CuInSe2 (R3m), Ga substituting for In, 1 in 7 / DFT (PBEsol) / average DOS within approximately ±0.4 eV of the Fermi level: 0.155 states/eV per atom